First-principles data

ScIrS3 (P-1) was studied in r²SCAN+rVV10, where its density equals 5.79 g/cm³, its energy above competing phases equals 46 meV/atom and its cohesive energy equals 5.53 eV/atom.

Within r²SCANh, Rb2Ba5MgFe4W2O19 (P63mc) is found to have a theoretical band gap of 2.9 eV.

Within MS2, HfNb3S2 (No. 99) is found to have a density of 8.14 g/cm³ and a states at Fermi level of 0.55 per eV per atom.

Within r²SCAN+rVV10, Cu3O4 (No. 2) is found to have a volume of 11 Å³ per atom.